compound & space group & case & method & remark & result & lab value \\
\hline
Co₄AgRu₅ intermetallic & #123 & -1% [100] uniaxial strain & DFT-PBEsol & - & density of states N(E) averaged over approximately E_F ± 0.2 eV 1.259 states/eV per atom; spin polarisation of the electronic states near the Fermi level -4.45 %; maximum atom-resolved spin moment 0.851 Bohr magnetons; energy difference ΔE with respect to the unstrained lattice 1.381 meV atom⁻¹; uniaxial stress (+ tensile, − compressive) -3.467 GPa & - \\
Mo2NbSnS8 & Amm2 & -2.4% uniaxial strain along [001], other dimensions held & r2SCAN+D3(BJ) & - & density of states N(E) averaged over approximately E_F ± 0.4 eV 0.361 states/eV per atom; energy difference ΔE with respect to the unstrained lattice 5.146 meV atom⁻¹; uniaxial stress (+ tensile, − compressive) -3.650 GPa & - \\
GeBi₂Te₄ & #160 & ordered, space group R3m, 30% unlike pairs & PET-MAD-S 1.6 (machine-learned potential) & doubtful: it includes the strain energy of another functional's geometry & E_f -0.20 eV per atom & GeBi2Te4 (R-3m): formation enthalpy -114 kJ/mol \\
Ti2NbSiGe5 & C2 & at 4 GPa & MACE-MPA-0 (machine-learned potential) & - & atomic volume 15.4 Å3/atom & - \\